Calculated properties

Q: What does PBEsol give for orthorhombic Pb$_3$SiC (space group Ima2)?
A: The electronic DOS in a window of about ±0.2 eV centered on the Fermi energy is 0.306 states/eV per atom.

Task: estimate the HISS result for tetragonal Ta$_8$Ge (space group I4/mmm).
Answer: computed energy gap 0.00 eV